formula & system & theory & remark & result \\
\hline
polar orthorhombic (Pca21) Hf$_{0.5}$Zr$_{0.5}$O$_2$ with Sr on 6.25% of the cation sites and W on 6.25% of the cation sites & stress-free, Hf$_{14}$Zr$_{14}$Sr$_2$W$_2$O$_{64}$ SQS supercell, one configuration & DFT (PBEsol) & not checked against measurements & lattice constant a 5.258 Å; lattice constant b 5.066 Å; lattice constant c 5.089 Å \\
zinc blende ZnO with Na on 8.33% of the cation sites and Sc on 8.33% of the cation sites & stress-free, one quasi-random Zn40Na4Sc4O48 cell & r2SCAN+rVV10 & not checked against measurements & lattice constant a 4.593 Å \\
wurtzite Zn$_{0.67}$Mg$_{0.33}$O with 4.17% Be on the cation sublattice & stress-free, Zn$_{30}$Mg$_{16}$Be$_2$O$_{48}$ SQS supercell, one configuration & DFT (PBEsol) & not checked against measurements & lattice constant a 3.221 Å; lattice constant c 5.143 Å \\
La/K co-doped perovskite CaTiO$_3$ (1 La_Ca + 1 K_Ca per 8 f.u.) & lowest arrangement found, stress-free, space group R3, pseudocubic axes a ≤ b ≤ c & DFT-LDA & not checked against measurements & lattice constant a 3.801 Å; lattice constant b 3.801 Å; lattice constant c 3.801 Å; volume per formula unit 54.90 Å³ \\
perovskite BaZrO$_3$ supercell of 8 formula units with 1 Ba replaced by La and another 1 by Li & most stable configuration found, stress-free, Pm symmetry, pseudocubic setting (a ≤ b ≤ c) & DFT (PBEsol) & not checked against measurements & lattice constant a 4.140 Å; lattice constant b 4.141 Å; lattice constant c 4.173 Å; volume per formula unit 71.55 Å³; mean bond angle at the anions that join octahedra 165.1 degrees \\
perovskite BaZrO$_3$ supercell of 8 formula units with 1 Ba replaced by Bi and another 1 by Na & most stable configuration found, stress-free, Pm symmetry, pseudocubic setting (a ≤ b ≤ c) & r2SCAN+rVV10 & not checked against measurements & lattice constant a 4.161 Å; lattice constant b 4.187 Å; lattice constant c 4.193 Å; volume per formula unit 73.04 Å³; mean bond angle at the anions that join octahedra 169.6 degrees; largest deviation of a cell angle from 90° 0.2 degrees \\
wurtzite ZnS with 16.7% Cd on the cation sublattice & stress-free, Zn$_{40}$Cd$_8$S$_{48}$ SQS supercell, one configuration & r2SCAN+rVV10 & not checked against measurements & lattice constant a 3.848 Å; lattice constant c 6.307 Å \\
rs-MgO (16-f.u. supercell, 4 Mg replaced with Be) & one quasi-random cell, (001) film clamped to the lattice of NbN, space group P1, pseudocubic axes a ≤ b & DFT (PBEsol) & not checked against measurements; the rock-salt cell is far from its ideal form; the film keeps a shear from its dopants' order & lattice constant a 4.369 Å; lattice constant b 4.375 Å; lattice constant c 3.954 Å \\
cubic (zinc blende) Zn$_{0.67}$Mg$_{0.33}$O with 8.33 cation% substitutional Na and compensating O vacancies (4.17% of O sites) & stress-free, Zn$_{28}$Mg$_{16}$Na$_4$O$_{46}$ SQS supercell, one configuration & DFT (PBEsol) & not checked against measurements & lattice constant a 4.600 Å \\
GaN:Ca,Sn (16.7 and 16.7 cat%, respectively), layered hexagonal structure with the layers fixed flat & stress-free, Ga$_{32}$Ca$_8$Sn$_8$N$_{48}$ SQS supercell, one configuration & r2SCAN+rVV10 & not checked against measurements & lattice constant a 3.489 Å; lattice constant c 4.704 Å \\
B/Lu co-doped zinc-blende AlN (16.7% B and 16.7% Lu, as fractions of cation sites) & stress-free, Al$_{32}$B$_8$Lu$_8$N$_{48}$ SQS supercell, one configuration & r2SCAN+rVV10 & not checked against measurements & lattice constant a 4.399 Å \\
rock-salt GaN co-doped with 2.08 at.% Li and 4.17 at.% Hf (cation basis) & stress-free, Ga$_{45}$Hf$_2$LiN$_{48}$ SQS supercell, one configuration & r2SCAN+rVV10 & not checked against measurements & lattice constant a 4.231 Å \\